1. cubic ordered ZnTe0.125S0.875 in F-43m, No. 216: r2SCAN with the gap of HSE06, with independent particles n_max at 1550 nm 2.37
2. γ-indium(III) selenide: r2SCAN+rVV10 with the gap of HSE06, with independent particles n_max at 1550 nm 2.68
3. monoclinic HgAg2SiSe3S in Cm, No. 8: r2SCAN+rVV10 with the gap of HSE06, with independent particles n_max at 1550 nm 2.92
4. YAlSe3 in Pm: r2SCAN with the gap of HSE06, with independent particles n_max at 1550 nm 2.44
5. tetragonal silver aluminum telluride in I-42d, No. 122: r2SCAN with the gap of HSE06, with independent particles n_max at 1550 nm 2.75
6. orthorhombic GaAgTeSe in I212121, No. 24: r2SCAN+rVV10 with the gap of HSE06, with independent particles n_max at 1550 nm 2.93
7. monoclinic AuHgTeF in P21/m, No. 11: r2SCAN with the gap of HSE06, with independent particles n_max at 1550 nm 3.12
8. tetragonal Ga2SiS in I-42d, No. 122: r2SCAN with the gap of HSE06, with independent particles n_max at 1550 nm 3.22
9. tetragonal CdCa2N2 in I4/mmm, No. 139: r2SCAN with the gap of HSE06, with independent particles n_max at 1550 nm 2.96
10. zinc selenide: r2SCAN with the gap of HSE06, with independent particles n_max at 1550 nm 2.48
11. In4Te3S in P63mc, gap: G0W0, wavelength: 1550, height: 310: r2SCAN+rVV10 with the gap of G₀W₀@r2SCAN, with independent particles n_max at 1550 nm 3.26